First-principles data

NF3 bound to hydroxylated monoclinic HfO2(-111), areal OH densities: terminal 2.3/nm², bridging 2.3/nm², coverage 0.76 per nm², intact
functional: r²SCAN+rVV10
remark: at best metastable, as a reacted form is lower in r2SCAN+rVV10
shortest bond from adsorbate N to surface Hf: 2.71 Å
shortest hydrogen bond (O-H···F, from the surface's H to the acceptor): 2.16 Å
largest change in F-N bond length on adsorption: -0.025 Å